Computed values

intermetallic Ca<sub>4</sub>Ag<sub>3</sub>Ga in P4/mmm by r2SCAN → per-atom electron population of the occupied Ag(4d) states 9.9, occupied Ag 4d band center relative to the Fermi level -4.97 eV, per-atom electron population of the occupied Ga(4s) states 1.7, occupied Ga 4s band center relative to the Fermi level -5.78 eV, per-atom electron population of the occupied Ga(4p) states 3.0, occupied Ga 4p band center relative to the Fermi level -1.32 eV
sodium actinium protactinium selenide (NaAc<sub>2</sub>PaSe<sub>6</sub>) in R3 by r2SCAN+rVV10 → per-atom electron population of the occupied Ac(6d) states 1.7, per-atom electron population of the occupied Ac(5f) states 0.4, centre of gravity of the occupied Ac 5f states with respect to the top of the valence band -2.24 eV, per-atom electron population of the occupied Pa(6d) states 2.7, per-atom electron population of the occupied Pa(5f) states 1.7, centre of gravity of the occupied Pa 5f states with respect to the top of the valence band -0.69 eV
C<sub>2</sub>H<sub>4</sub>N<sub>4</sub>O in P2<sub>1</sub>/c by r2SCAN+rVV10 → per-atom electron population of the occupied C(2p) states 2.4, centre of gravity of the occupied C 2p states with respect to the top of the valence band -5.65 eV, per-atom electron population of the occupied H(1s) states 0.6, centre of gravity of the occupied H 1s states with respect to the top of the valence band -6.06 eV, per-atom electron population of the occupied O(2p) states 4.7, centre of gravity of the occupied O 2p states with respect to the top of the valence band -2.54 eV
kyanite (Al<sub>2</sub>SiO<sub>5</sub>) by r2SCAN → per-atom electron population of the occupied Al(3p) states 0.7, centre of gravity of the occupied Al 3p states with respect to the top of the valence band -4.10 eV, per-atom electron population of the occupied Si(3p) states 0.9, centre of gravity of the occupied Si 3p states with respect to the top of the valence band -4.66 eV, per-atom electron population of the occupied O(2p) states 5.2, centre of gravity of the occupied O 2p states with respect to the top of the valence band -2.84 eV
indium titanium fluoride (InTiF<sub>4</sub>) in C2/c by r2SCAN+U → per-atom electron population of the occupied In(5s) states 1.7, centre of gravity of the occupied In 5s states with respect to the top of the valence band -2.61 eV, per-atom electron population of the occupied In(5p) states 0.5, centre of gravity of the occupied In 5p states with respect to the top of the valence band -5.01 eV, per-atom electron population of the occupied Ti(3d) states 1.9, centre of gravity of the occupied Ti 3d states with respect to the top of the valence band -3.76 eV
yttrium manganese telluride (Y<sub>6</sub>MnTe<sub>2</sub>) in P-62m by r2SCAN+rVV10 → per-atom electron population of the occupied Y(4d) states 2.2, occupied Y 4d band center relative to the Fermi level -1.59 eV, per-atom electron population of the occupied Mn(3d) states 5.6, occupied Mn 3d band center relative to the Fermi level -2.87 eV, per-atom electron population of the occupied Te(5s) states 1.6, occupied Te 5s band center relative to the Fermi level -12.67 eV
lanthanum rhodium silicide (La<sub>2</sub>RhSi<sub>2</sub>) in C2/m by r2SCAN → per-atom electron population of the occupied La(5d) states 2.1, occupied La 5d band center relative to the Fermi level -2.27 eV, per-atom electron population of the occupied La(4f) states 0.2, occupied La 4f band center relative to the Fermi level -1.60 eV, per-atom electron population of the occupied Rh(4d) states 8.3, occupied Rh 4d band center relative to the Fermi level -2.54 eV
titanium iridium germanide (Ti<sub>6</sub>IrGe<sub>2</sub>) in P-62m by r2SCAN → per-atom electron population of the occupied Ge(4p) states 3.2, occupied Ge 4p band center relative to the Fermi level -2.99 eV
Ba<sub>2</sub>MgC<sub>6</sub>O<sub>6</sub>N<sub>6</sub> in R-3 by r2SCAN → per-atom electron population of the occupied N(2p) states 3.9, centre of gravity of the occupied N 2p states with respect to the top of the valence band -3.13 eV
rubidium ytterbium oxide (RbYbO<sub>2</sub>) in R-3m by r2SCAN → per-atom electron population of the occupied O(2p) states 5.0, centre of gravity of the occupied O 2p states with respect to the top of the valence band -2.28 eV
titanium iridium phosphide (TiIrP) in Pnma by r2SCAN → per-atom electron population of the occupied Ti(3d) states 3.0, occupied Ti 3d band center relative to the Fermi level -2.48 eV, per-atom electron population of the occupied Ir(5d) states 7.9, occupied Ir 5d band center relative to the Fermi level -4.06 eV, per-atom electron population of the occupied P(3p) states 3.7, occupied P 3p band center relative to the Fermi level -5.88 eV
calcium palladium platinum boride (CaPd<sub>2</sub>PtB) in P4/mmm by r2SCAN → per-atom electron population of the occupied Pd(4d) states 9.4, occupied Pd 4d band center relative to the Fermi level -3.38 eV, per-atom electron population of the occupied Pt(5d) states 9.0, occupied Pt 5d band center relative to the Fermi level -3.79 eV, per-atom electron population of the occupied B(2p) states 2.6, occupied B 2p band center relative to the Fermi level -4.73 eV
C<sub>16</sub>H<sub>14</sub>BN<sub>6</sub>Tl in P2<sub>1</sub> by r2SCAN+rVV10 → per-atom electron population of the occupied C(2p) states 2.8, centre of gravity of the occupied C 2p states with respect to the top of the valence band -4.77 eV, per-atom electron population of the occupied N(2p) states 3.4, centre of gravity of the occupied N 2p states with respect to the top of the valence band -4.07 eV, per-atom electron population of the occupied H(1s) states 0.7, centre of gravity of the occupied H 1s states with respect to the top of the valence band -5.43 eV
lithium barium titanium selenide (Li<sub>2</sub>BaTiSe<sub>4</sub>) in I-42m by r2SCAN+rVV10 → per-atom electron population of the occupied Ba(5p) states 6.0, centre of gravity of the occupied Ba 5p states with respect to the top of the valence band -12.41 eV, per-atom electron population of the occupied Ti(3d) states 2.6, centre of gravity of the occupied Ti 3d states with respect to the top of the valence band -1.93 eV, per-atom electron population of the occupied Se(4p) states 5.0, centre of gravity of the occupied Se 4p states with respect to the top of the valence band -1.80 eV
thallium actinium manganese oxide (TlAcMn<sub>2</sub>O<sub>6</sub>) in Imm2 by r2SCAN+U → per-atom electron population of the occupied Ac(6d) states 1.1, occupied Ac 6d band center relative to the Fermi level -4.41 eV, per-atom electron population of the occupied Ac(5f) states 0.5, occupied Ac 5f band center relative to the Fermi level -4.17 eV, per-atom electron population of the occupied O(2p) states 4.9, occupied O 2p band center relative to the Fermi level -3.83 eV
vanadium gallium carbide (V<sub>5</sub>GaC<sub>2</sub>) in Immm by r2SCAN → per-atom electron population of the occupied C(2p) states 3.4, occupied C 2p band center relative to the Fermi level -4.39 eV